YZnPO in P4/nmm by r²SCAN => bulk-to-shear modulus ratio 2.22, speed of sound (longitudinal) 5.25 km/s, transverse sound velocity 2.79 km/s, average elastic wave velocity vm 3.11 km/s, θ_Debye 366 K, minimum lattice thermal conductivity κ_min 0.94 W/m·K
Mg₃CuGe₂ in Pnma by r²SCAN => calculated band gap 0.00 eV